DFT results

Formula & Case & Theory & Remark & Result \\
\hline
reaction TiBr4* + Si* → TiBr3* + SiBr* on Si-terminated C54-TiSi2(111) & - & harmonic transition-state theory on optB88-vdW//rev-vdW-DF2 & the same calculation in rev-vdW-DF2 missed its lab check on barriers; the surface itself rearranges; the barrier may be too low, as DFT didn't follow the whole path & log10 of the forward rate constant in s⁻¹ (200 °C, per site at unit coverages) 8.2; log10 of the forward rate constant in s⁻¹ (300 °C, per site at unit coverages) 8.9; log10 of the forward rate constant in s⁻¹ (400 °C, per site at unit coverages) 9.5 \\
CCHCC* dissociation into CHC* and C2* on the Al/Ir-terminated IrAl(110) surface & - & harmonic transition-state theory on r²SCAN+rVV10//rev-vdW-DF2 & the same calculation in rev-vdW-DF2 missed its lab check on barriers & log10 of the forward rate constant in s⁻¹ (200 °C) 1.3; log10 of the forward rate constant in s⁻¹ (300 °C) 3.2; log10 of the forward rate constant in s⁻¹ (400 °C) 4.6; log10 of the backward rate constant in s⁻¹ (300 °C, per site at unit coverages) 0.2 \\
RhH(PF$_{3}$)* dissociation into RhH* and PF$_{3}$* on the Al/Rh-terminated RhAl(110) surface & - & harmonic transition-state theory on optB88-vdW//rev-vdW-DF2 & the same calculation in rev-vdW-DF2 missed its lab check on barriers; the barrier may be too low, as DFT didn't follow the whole path; an earlier saddle may be higher & log10 of the forward rate constant in s⁻¹ (200 °C) 2.4; log10 of the forward rate constant in s⁻¹ (300 °C) 4.2; log10 of the forward rate constant in s⁻¹ (400 °C) 5.5; log10 of the backward rate constant in s⁻¹ (300 °C, per site at unit coverages) 6.8 \\
loss of one I atom from adsorbed MoOI$_{3}$ to the Mo(110) surface, leaving MoOI$_{2}$* and I* & - & harmonic transition-state theory on rev-vdW-DF2 & this method missed its lab check on barriers; the barrier may be too low, as DFT didn't follow the whole path & log10 of the forward rate constant in s⁻¹ (200 °C) 10.2; log10 of the forward rate constant in s⁻¹ (300 °C) 10.6; log10 of the forward rate constant in s⁻¹ (400 °C) 10.9; log10 of the backward rate constant in s⁻¹ (300 °C, per site at unit coverages) 8.6 \\
reaction CH$_{3}$CH* → CH$_{3}$* + CH* on Si-terminated IrSi(011) (axes b < a < c) & - & harmonic transition-state theory on optB88-vdW//rev-vdW-DF2 & the same calculation in rev-vdW-DF2 missed its lab check on barriers & log10 of the forward rate constant in s⁻¹ (200 °C) -5.6; log10 of the forward rate constant in s⁻¹ (300 °C) -2.2; log10 of the forward rate constant in s⁻¹ (400 °C) 0.2; log10 of the backward rate constant in s⁻¹ (300 °C, per site at unit coverages) -0.6 \\
the reaction cyclo[CH(SiI2)CHCHCHCH]* → (Cp)* + SiI2* on Si-terminated Mo3Si(110) & - & harmonic transition-state theory on optB88-vdW//rev-vdW-DF2 & the same calculation in rev-vdW-DF2 missed its lab check on barriers; the barrier may be too low, as DFT didn't follow the whole path; the barrier may be far too high, as the path may not begin at the reactant's lowest pose & log10 of the forward rate constant in s⁻¹ (200 °C) 3.0; log10 of the forward rate constant in s⁻¹ (300 °C) 4.9; log10 of the forward rate constant in s⁻¹ (400 °C) 6.2; log10 of the backward rate constant in s⁻¹ (300 °C, per site at unit coverages) 4.9 \\
the reaction CH3CH* → CH2CH* + H* on Co/Si-terminated CoSi(100) & - & harmonic transition-state theory on optB88-vdW//rev-vdW-DF2 & the same calculation in rev-vdW-DF2 missed its lab check on barriers & log10 of the forward rate constant in s⁻¹ (200 °C) 10.9; log10 of the forward rate constant in s⁻¹ (300 °C) 11.3; log10 of the forward rate constant in s⁻¹ (400 °C) 11.6; log10 of the backward rate constant in s⁻¹ (300 °C, per site at unit coverages) 9.7 \\
splitting of adsorbed Ta(NH)Cl$_{3}$ into adsorbed TaNCl$_{3}$ and one hydrogen adatom on the nitrogen-terminated (10$\bar{1}$1) plane of epsilon-phase TaN & - & harmonic transition-state theory on RPBE//rev-vdW-DF2 & - & log10 of the forward rate constant in s⁻¹ (200 °C) 3.3; log10 of the forward rate constant in s⁻¹ (300 °C) 5.1; log10 of the forward rate constant in s⁻¹ (400 °C) 6.3; log10 of the backward rate constant in s⁻¹ (300 °C, per site at unit coverages) -3.2 \\
the reaction CH3C(CH2)N* → CH3CN* + CH2* on Ni/Si-terminated NiSi(111) & - & harmonic transition-state theory on RPBE//rev-vdW-DF2 & the surface itself rearranges & log10 of the forward rate constant in s⁻¹ (200 °C) -4.1; log10 of the forward rate constant in s⁻¹ (300 °C) -1.1; log10 of the forward rate constant in s⁻¹ (400 °C) 1.0; log10 of the backward rate constant in s⁻¹ (300 °C, per site at unit coverages) 0.4 \\
RuF5* → RuF4* + F* step on ruthenium/silicon-terminated CsCl-type RuSi(110) & - & harmonic transition-state theory on rev-vdW-DF2 & this method missed its lab check on barriers & log10 of the forward rate constant in s⁻¹ (200 °C) 4.6; log10 of the forward rate constant in s⁻¹ (300 °C) 5.6; log10 of the forward rate constant in s⁻¹ (400 °C) 6.3; log10 of the backward rate constant in s⁻¹ (300 °C, per site at unit coverages) 1.5; log10 of the reaction probability per collision from the gas (300 °C) 0.0 \\
reaction Ru(CH2CHCHCH2)(PhEt)* → Ru(PhEt)* + CH2CHCHCH2* on Ru(0001) & PhEt: ethylbenzene & harmonic transition-state theory on r²SCAN+rVV10//rev-vdW-DF2 & the same calculation in rev-vdW-DF2 missed its lab check on barriers; DFT didn't follow the whole path & log10 of the forward rate constant in s⁻¹ (200 °C) 8.4; log10 of the forward rate constant in s⁻¹ (300 °C) 9.1; log10 of the forward rate constant in s⁻¹ (400 °C) 9.6; log10 of the backward rate constant in s⁻¹ (300 °C, per site at unit coverages) 0.5; log10 of the reaction probability per collision from the gas (300 °C) 0.0 \\
*CH$_{3}$CH(CH$_{2}$)NC(CH$_{3}$)N → *CH$_{3}$C(N)NCH(CH$_{2}$)CH$_{2}$ + *H on the Al/Co-terminated CoAl(110) facet & - & harmonic transition-state theory on r²SCAN+rVV10//rev-vdW-DF2 & the same calculation in rev-vdW-DF2 missed its lab check on barriers; the slab's lower magnetic state isn't used & log10 of the forward rate constant in s⁻¹ (200 °C) 4.0; log10 of the forward rate constant in s⁻¹ (300 °C) 5.6; log10 of the forward rate constant in s⁻¹ (400 °C) 6.7; log10 of the backward rate constant in s⁻¹ (300 °C, per site at unit coverages) 3.0 \\
the reaction AlH2(CH2CHCH2)* → AlH2* + CH2CHCH2* on Al/Ni-terminated NiAl(110) & - & harmonic transition-state theory on rev-vdW-DF2 & this method missed its lab check on barriers & log10 of the forward rate constant in s⁻¹ (200 °C) 6.5; log10 of the forward rate constant in s⁻¹ (300 °C) 7.4; log10 of the forward rate constant in s⁻¹ (400 °C) 8.1; log10 of the backward rate constant in s⁻¹ (300 °C, per site at unit coverages) 9.8; log10 of the reaction probability per collision from the gas (300 °C) 0.0 \\
surface step CH3CH2C(O)CHCCHCH* + O* → CH3CH2C(O)CHCCHC* + OH* on the (211) face of iridium & - & harmonic transition-state theory on RPBE//rev-vdW-DF2 & - & log10 of the forward rate constant in s⁻¹ (200 °C, per site at unit coverages) -4.5; log10 of the forward rate constant in s⁻¹ (300 °C, per site at unit coverages) -1.5; log10 of the forward rate constant in s⁻¹ (400 °C, per site at unit coverages) 0.7; log10 of the backward rate constant in s⁻¹ (300 °C, per site at unit coverages) -1.6 \\
splitting of surface-bound CoCl into adsorbed cobalt and chlorine atoms on Si-terminated CoSi$_{2}$(111) & - & harmonic transition-state theory on optB88-vdW//rev-vdW-DF2 & the same calculation in rev-vdW-DF2 missed its lab check on barriers & log10 of the forward rate constant in s⁻¹ (200 °C) 7.8; log10 of the forward rate constant in s⁻¹ (300 °C) 8.6; log10 of the forward rate constant in s⁻¹ (400 °C) 9.3; log10 of the backward rate constant in s⁻¹ (300 °C, per site at unit coverages) 9.0 \\
elementary step N$_{2}$H$_{4}$* + Cl* → NH$_{2}$NH* + HCl* on N/Ti-terminated TiN(100) & - & harmonic transition-state theory on rev-vdW-DF2 & this method missed its lab check on barriers; freeing the products takes more than this barrier; only an estimate, as no saddle converged; a reactant or product has no intact minimum & log10 of the forward rate constant in s⁻¹ (200 °C, per site at unit coverages) -0.8; log10 of the forward rate constant in s⁻¹ (300 °C, per site at unit coverages) 1.9; log10 of the forward rate constant in s⁻¹ (400 °C, per site at unit coverages) 3.7 \\
surface step CH3CNC* + O* → CH2CNC* + OH* on the (111) face of rhodium & - & harmonic transition-state theory on RPBE//rev-vdW-DF2 & - & log10 of the forward rate constant in s⁻¹ (200 °C, per site at unit coverages) -0.4; log10 of the forward rate constant in s⁻¹ (300 °C, per site at unit coverages) 1.7; log10 of the forward rate constant in s⁻¹ (400 °C, per site at unit coverages) 3.2; log10 of the backward rate constant in s⁻¹ (300 °C, per site at unit coverages) 7.6 \\
decomposition of adsorbed Ni(C$_{2}$H$_{5}$)Cl to adsorbed NiCl and adsorbed C$_{2}$H$_{5}$ on the Ni(111) surface & - & harmonic transition-state theory on RPBE//rev-vdW-DF2 & - & log10 of the forward rate constant in s⁻¹ (200 °C) 6.7; log10 of the forward rate constant in s⁻¹ (300 °C) 7.8; log10 of the forward rate constant in s⁻¹ (400 °C) 8.5; log10 of the backward rate constant in s⁻¹ (300 °C, per site at unit coverages) 11.5 \\
CH$_{3}$CNCH$_{3}$* -> CH$_{3}$NCCH$_{2}$* + H* on RhSi(011) with the MnP structure, Si-terminated, in the b < a < c setting & - & harmonic transition-state theory on rev-vdW-DF2 & this method missed its lab check on barriers & log10 of the forward rate constant in s⁻¹ (200 °C) 0.9; log10 of the forward rate constant in s⁻¹ (300 °C) 2.9; log10 of the forward rate constant in s⁻¹ (400 °C) 4.3; log10 of the backward rate constant in s⁻¹ (300 °C, per site at unit coverages) 6.3 \\
reaction Al(Me-amd)* → Al* + Me-amd* on Al-terminated θ-CuAl2(001) precovered with 10.9 Al per nm² & 1.46 nm² cell, Me-amd: N,N'-dimethylacetamidinate & harmonic transition-state theory on RPBE//rev-vdW-DF2 & the surface itself rearranges; the saddle has no imaginary mode on a rigid slab & log10 of the forward rate constant in s⁻¹ (200 °C) 4.9; log10 of the forward rate constant in s⁻¹ (300 °C) 6.3; log10 of the forward rate constant in s⁻¹ (400 °C) 7.3 \\
surface decomposition of Ta(C$_{2}$H$_{5}$)I$_{4}$* to Ta(C$_{2}$H$_{4}$)I$_{4}$* + H* on the Al termination of Al$_{3}$Ta(110) & - & harmonic transition-state theory on RPBE//rev-vdW-DF2 & - & log10 of the forward rate constant in s⁻¹ (200 °C) -2.0; log10 of the forward rate constant in s⁻¹ (300 °C) 0.5; log10 of the forward rate constant in s⁻¹ (400 °C) 2.3 \\
the reaction NiCl2* + H* → NiCl* + HCl* on Si-terminated NiSi2(111) & - & harmonic transition-state theory on RPBE//rev-vdW-DF2 & - & log10 of the forward rate constant in s⁻¹ (200 °C, per site at unit coverages) -2.1; log10 of the forward rate constant in s⁻¹ (300 °C, per site at unit coverages) 0.6; log10 of the forward rate constant in s⁻¹ (400 °C, per site at unit coverages) 2.5; log10 of the backward rate constant in s⁻¹ (300 °C, per site at unit coverages) 1.7 \\
AlH(CH$_{3}$)I(ads) → Al(CH$_{3}$)I(ads) + H(ads) on Al-terminated γ-TiAl(110) & - & harmonic transition-state theory on rev-vdW-DF2 & this method missed its lab check on barriers; the saddle has no imaginary mode on a rigid slab; the saddle is mainly another motion than the bond's breaking & log10 of the forward rate constant in s⁻¹ (200 °C) 12.6; log10 of the forward rate constant in s⁻¹ (300 °C) 12.6; log10 of the forward rate constant in s⁻¹ (400 °C) 12.6; log10 of the backward rate constant in s⁻¹ (300 °C, per site at unit coverages) 8.0; log10 of the reaction probability per collision from the gas (300 °C) 0.0 \\
reaction SiF* + H* → HF* + Si* on Si-terminated hexagonal MoSi2(10-11) & - & harmonic transition-state theory on RPBE//rev-vdW-DF2 & - & log10 of the forward rate constant in s⁻¹ (200 °C, per site at unit coverages) -7.5; log10 of the forward rate constant in s⁻¹ (300 °C, per site at unit coverages) -3.8; log10 of the forward rate constant in s⁻¹ (400 °C, per site at unit coverages) -1.3; log10 of the backward rate constant in s⁻¹ (300 °C, per site at unit coverages) 6.7 \\